Q: What does HISS give for an O vacancy near the interface of SiO2 on the polar faces of 4H-SiC (3.1 Å into the amorphous SiO2 from interface 1, the Si face, (0001), of 4H-SiC against SiO2, total charge 0, reaction: Si-Si + H2O → Si-OH + H-Si) (remark: one path at one site in one model; a route with other bond changes is lower; not checked against measurements)?
A: The forward activation energy is 3.38 eV and the reverse activation energy is 4.32 eV.

Task: estimate the HISS result for Si dangling bond with two Si and one O back bonds near the Si(001)/SiO₂ interface (1.2 Å into the Si from interface 1, total charge -1, reaction: Si-H → H in one of that atom's back bonds) (remark: one path at one site in one model; a carrier stays in the bands, so the reacting atoms have another charge; the same calculation in HSE06 missed its lab check).
Answer: forward activation energy 2.27 eV, reverse activation energy 0.17 eV and energy change of the reaction (products minus reactants) 2.11 eV

Task: estimate the HISS result for V_O near the SiO₂/Si₀.₇₅Ge₀.₂₅(001) interface, Si₀.₇₅Ge₀.₂₅ strained to Si (0.1 Å into the amorphous SiO2 from interface 1, total charge 0, reaction: Si-Si + H2 → Si-H + H-Si) (remark: one path at one site in one model; not checked against measurements).
Answer: forward activation energy 2.30 eV, reverse activation energy 3.06 eV and energy change of the reaction (products minus reactants) -0.76 eV

Task: estimate the HSE06 result for a regular Al-O bond near the interface of amorphous Al2O3 on amorphous InGaZnO4 (0.3 Å into the amorphous InGaZnO4 from interface 1, total charge 0, reaction: among the atoms of Al-O + HF, a step that breaks In-O, In-O, In-O, In-O, In-O, O-Al and O-H and forms In-F, In-O, In-O, In-O, In-O, O-Al and O-H) (remark: one path at one site in one model; a more direct path may be much lower; may include a change elsewhere in the stack; not checked against measurements).
Answer: forward activation energy 1.81 eV and reverse activation energy 1.64 eV

Q: What does HSE06 give for near-interface O vacancy in Al₂O₃/GaN(0001) (0.8 Å into the amorphous Al2O3 from interface 1, the Ga face, (0001), of GaN against Al2O3, total charge +2, reaction: H in the O vacancy + H on a nearby anion → the vacancy + H2) (remark: one path at one site in one model; not checked against measurements)?
A: The forward activation energy is 1.69 eV, the reverse activation energy is 0.52 eV and the energy change of the reaction (products minus reactants) is 1.17 eV.

Task: estimate the HISS result for a regular Si-O bond near the boundary between an amorphous SiO₂ layer and its amorphous InGaZnO₄ underlayer (model 2) (2.1 Å into the amorphous SiO2 from interface 1, total charge 0, reaction: Si-O + HCl → Si-Cl + H-O) (remark: one path at one site in one model; may include a change elsewhere in the stack; not checked against measurements).
Answer: forward activation energy 1.68 eV, reverse activation energy 0.36 eV and energy change of the reaction (products minus reactants) 1.32 eV

Task: estimate the r²SCAN result for a Ga dangling bond (backed by three N) near the interface of HfO2 on GaN(0001) (0.7 Å into the GaN from interface 1, the Ga face, (0001), of GaN against HfO2, total charge 0, reaction: Ga• + H2 → Ga-H + H) (remark: one path at one site in one model; the released atom ends up bonded, not free; a doubtful saddle; no saddle lies above both ends; not checked against measurements).
Answer: forward activation energy 0.82 eV

Q: What does r2SCAN+rVV10 give for a regular Al-O bond near the interface of Al2O3 on As-terminated In0.5Ga0.5As(001) (1.0 Å into the amorphous Al2O3 from interface 1, the upper As-terminated (001) face of In0.5Ga0.5As against Al2O3, total charge 0, reaction: Al-O + HF → Al-F + H-O) (remark: one path at one site in one model; the bonds that change differ from those named; not checked against measurements)?
A: The forward activation energy is 1.09 eV, the reverse activation energy is 0.83 eV and the energy change of the reaction (products minus reactants) is 0.26 eV.

Q: What does r²SCAN give for a regular Al-O bond near the interface of amorphous Al2O3 on amorphous In3GaZn2O8 (0.1 Å into the amorphous In3GaZn2O8 from interface 1, total charge 0, reaction: Al-O + H2 → Al-H + H-O) (remark: one path at one site in one model; not checked against measurements)?
A: The forward activation energy is 2.20 eV, the reverse activation energy is 0.97 eV and the energy change of the reaction (products minus reactants) is 1.22 eV.

Q: What does HISS give for regular network O atom close to the interface of amorphous Al₂O₃ on amorphous InGaZn₄O₇ (2.1 Å into the amorphous Al2O3 from interface 2, total charge +1, reaction: O-H → H on another O, sought towards the channel's middle) (remark: one path at one site in one model; not checked against measurements)?
A: The forward activation energy is 0.23 eV.

Task: estimate the HSE06 result for a regular Si-O bond near the interface of HfO2/SiO2 on Si(001) (1.7 Å into the amorphous SiO2 from interface 1, the upper (001) face of Si against SiO2, total charge 0, reaction: among the atoms of Si-O + H2, a step that breaks Hf-H and H-H and forms O-H and Si-H) (remark: one path at one site in one model; a more direct path may be much lower; not checked against measurements).
Answer: forward activation energy 2.93 eV and reverse activation energy 0.98 eV

Q: What does HSE06 give for regular network O atom close to the interface of amorphous Al₂O₃ on amorphous InGa₃Zn₂O₈ (1.2 Å into the amorphous Al2O3 from interface 1, total charge +1, reaction: O-H → H on another O, sought towards the channel's middle) (remark: one path at one site in one model; the reactants have a lower arrangement; not checked against measurements)?
A: The forward activation energy is 0.36 eV.

Q: What does r²SCAN give for regular Zr-O bond near the a-ZrO₂/a-SiO₂ interface (2.1 Å into the amorphous ZrO2 from interface 1, total charge 0, reaction: Zr-O + H2O → Zr-OH + H-O) (remark: one path at one site in one model; the bonds that change differ from those named; an end point may not be fully relaxed; may include a change elsewhere in the stack; more than one step, with one saddle converged; not checked against measurements)?
A: The forward activation energy is 1.75 eV.